r²SCAN predicts that HfTa2Ga4 in I4/mmm has a reflectance (450 nm) of 49 %, a reflectance (550 nm) of 47 %, a reflectance (633 nm) of 53 % and a reflectance (650 nm) of 53 %.
r²SCAN predicts that Ca2RhC2 in P-3m1 has a magnetic moment of 0.00 μB per atom.
r²SCAN + spin-orbit coupling gives C24H32N4O6 in P-1 a valence spin splitting of 0.00 meV, a valence spin splitting coefficient α of 0.00 eV Å, a conduction spin splitting of 0.00 meV and a conduction spin splitting coefficient α of 0.00 eV Å.
r²SCAN predicts that Sr2Au4Zn2Ga in I4/mmm has an interband ε2 (0.5 eV) of 59, an interband ε2 (0.75 eV) of 41, an interband ε2 (1 eV) of 23, an interband ε2 (1.25 eV) of 14, an interband ε2 (1.5 eV) of 12 and an interband ε2 (2 eV) of 8.6.
r²SCAN shifted to the HSE06 gap predicts that TbSb2O4Cl in P4/mmm has a refractive index at 589 nm (across c) of 2.46 and a refractive index at 589 nm (along c) of 2.39.
r²SCAN gives Sc4TiN4 in I4/m (remark: metallic, and in good metals electrons carry most of the heat) an electronic thermal conductivity by Wiedemann Franz at 300 K of 24 W/(m K), a bulk over shear modulus of 1.43, a longitudinal sound speed of 8.97 km/s, a transverse sound speed of 5.39 km/s, a mean sound speed of 5.97 km/s, a Debye temperature of 769 K and a minimum lattice thermal conductivity of 2.1 W/(m K).
r²SCAN+rVV10 predicts that Al2GeTe in I-42d has a distance to the next valence band of 0.00 eV.
r²SCAN+U predicts that Ba2YCoO5 in P21 has an energy above hull of 77 meV/atom and a density of 5.65 g/cm³.
r²SCAN predicts that Sc6MnBi2 in P-62m has a field gradient Vzz (Mn) of -0.21 ×10²¹ V/m², a field gradient's asymmetry (Mn) of 0.00, a quadrupole coupling size (Mn) of 1.69 MHz, a highest NQR line (Mn) of 0.506 MHz, a field gradient Vzz (Bi) of 4.24 ×10²¹ V/m² and a field gradient's asymmetry (Bi) of 0.00.
r²SCAN predicts that Mg4Pt7Ga6 in Im-3m has a permittivity at 633 nm (ε1) of -3.7 and a permittivity at 633 nm (ε2) of 15.
r²SCAN gives NiZn3 in I4/mmm an electrons per atom (filled shells, Ni 3d) of 9.1, a band centre from the Fermi level (filled shells, Ni 3d) of -1.87 eV, an electrons per atom (filled shells, Zn 3d) of 10 and a band centre from the Fermi level (filled shells, Zn 3d) of -7.87 eV.
r²SCAN+U gives AgCr2O6 in P-1 an electrons per atom (filled shells, Ag 4d) of 9.7, a band centre from the valence band top (filled shells, Ag 4d) of -2.39 eV, an electrons per atom (filled shells, Cr 3d) of 3.9, a band centre from the valence band top (filled shells, Cr 3d) of -5.04 eV, an electrons per atom (filled shells, O 2p) of 4.7 and a band centre from the valence band top (filled shells, O 2p) of -4.22 eV.
r²SCAN+U gives RbFeOsO6 in P312 a volume of 16.2 Å³ per atom.
r²SCAN predicts that Ba2Pd6CuSb in C2/m has a quadrupole coupling size (Cu) of 30.0 MHz, a highest NQR line (Cu) of 15.2 MHz, a field gradient Vzz (Sb) of -12.8 ×10²¹ V/m², a field gradient's asymmetry (Sb) of 0.14, a quadrupole coupling size (Sb) of 168 MHz and a highest NQR line (Sb) of 50.0 MHz.
r²SCAN gives Sc3Mn2PtGe3 in Amm2 a magnetic moment of 0.00 μB per atom.
r²SCAN gives Ca4IrZn3 in Pmm2 a reflectance (450 nm) of 53 %, a reflectance (550 nm) of 57 %, a reflectance (633 nm) of 59 % and a reflectance (650 nm) of 59 %.